a (001)-oriented CsRh2Ge2 surface (I4/mmm, No. 139) was studied in r²SCAN, where its surface formation energy equals 0.33 J m⁻².
Within r²SCAN+rVV10, YAl (Pm-3m, No. 221) is found to have a ΔHf of -0.45 eV/atom.
Within HSE06 with charge correction, and PBE+U band edges corrected to HSE06, the C–Ge complex in Ga30In6N36 is found to have an energy level above the valence-band maximum (VBM) of 0.4302 eV and a PL energy of 1.84 eV.
Within VASP (PBE, half hole), HO–Si–O–Si–OH dimers is found to have an O 1s XPS peak shift of 0.79 eV.